With PBE, we obtain for antifluorite potassium selenide (on the lattice of K2S) a mean nearest-neighbour distance of 3.220 Å and an average of the 8 shortest interatomic distances from the Se site of 3.220 Å.

Calculations on GeBiSbTe4 in #160 (+0.8% biaxial strain in the (0001) plane) with rVV10 yield an εzz (z normal to the (0001) plane) of -0.882 %.